Computed values

1. Nb2Mo4IrPt in Pm: r²SCAN average distance between Mo and its 14 nearest neighbours 2.927 angstrom